Calculated properties

Calculations on VFe2Cl8 (space group C2/m) with r2SCAN+U+rVV10 yield a VB1–VB2 splitting in the spin channel of the VBM of 0.19 eV.
With r2SCAN, we obtain for CrCo2S4 (space group Imma) a VB1–VB2 splitting in the spin channel of the VBM of 0.18 eV.
Calculations on LiCa2FeN2 (space group P42/mnm) with r2SCAN yield a VB1–VB2 splitting in the spin channel of the VBM of 0.00 eV.
Calculations on FeTlCs2F6 (space group Fm-3m) with r2SCAN+U yield a VB1–VB2 splitting in the spin channel of the VBM of 0.45 eV.
With r2SCAN+U, we obtain for TiMnSr2O5 (space group Ima2) a VB1–VB2 splitting in the spin channel of the VBM of 0.05 eV.
Calculations on CuHo2SrO5 (space group Pnma) with r2SCAN yield a VB1–VB2 splitting in the spin channel of the VBM of 0.00 eV.
With r2SCAN+U, we obtain for VK3F6 (space group C2/m) a VB1–VB2 splitting in the spin channel of the VBM of 0.00 eV.
With r2SCAN+U, we obtain for Mn3NiO8 (space group R-3m) a VB1–VB2 splitting in the spin channel of the VBM of 0.00 eV.
Calculations on CaMn2O4 (space group P-1) with r2SCAN+U yield a VB1–VB2 splitting in the spin channel of the VBM of 0.65 eV.
Calculations on UAgTl2Se4 (space group P2/m) with r2SCAN+rVV10 yield a VB1–VB2 splitting in the spin channel of the VBM of 0.28 eV.
With r2SCAN+U+rVV10, we obtain for Mn2Tl3Br2Cl5 (space group I4/mmm) a VB1–VB2 splitting in the spin channel of the VBM of 0.00 eV.
Calculations on OsFrCl6 (space group C2/c) with r2SCAN+rVV10 yield a VB1–VB2 splitting in the spin channel of the VBM of 0.01 eV.
With r2SCAN, we obtain for Ru3Sr2O10 (space group P-1) a VB1–VB2 splitting in the spin channel of the VBM of 0.17 eV.
Calculations on Hg2Fr3F9 (space group P-3m1) with r2SCAN yield a VB1–VB2 splitting in the spin channel of the VBM of 0.01 eV.
Calculations on CrSbO4 (space group I-4m2) with r2SCAN+U yield a VB1–VB2 splitting in the spin channel of the VBM of 0.93 eV.
Calculations on Ni4MgO8 (space group R-3m) with r2SCAN+U yield a VB1–VB2 splitting in the spin channel of the VBM of 0.26 eV.
With r2SCAN, we obtain for IrNaIO6 (space group P312) a VB1–VB2 splitting in the spin channel of the VBM of 0.21 eV.
With r2SCAN+U, we obtain for MoMg2KF8 (space group C2/m) a VB1–VB2 splitting in the spin channel of the VBM of 0.04 eV and a ΔE to VB top of opposite spin of 2.62 eV.
Calculations on WAlSr2O6 (space group I4/mmm) with r2SCAN+U yield a VB1–VB2 splitting in the spin channel of the VBM of 2.00 eV.
Calculations on C2H8Br3CuNO (space group P-1) with r2SCAN+rVV10 yield a VB1–VB2 splitting in the spin channel of the VBM of 0.04 eV.
Calculations on Ba2HfVO6 (space group I4/mmm) with r2SCAN+U yield a VB1–VB2 splitting in the spin channel of the VBM of 1.08 eV.
With r2SCAN+U, we obtain for CoF3 (space group P4/mbm) a VB1–VB2 splitting in the spin channel of the VBM of 0.00 eV.
With r2SCAN+U, we obtain for MnFe(PO4)2 (space group P21/m) a VB1–VB2 splitting in the spin channel of the VBM of 0.01 eV.
With r2SCAN+rVV10, we obtain for Pu2CeCs2Se6 (space group C2/m) a VB1–VB2 splitting in the spin channel of the VBM of 0.00 eV and a ΔE to VB top of opposite spin of 1.03 eV.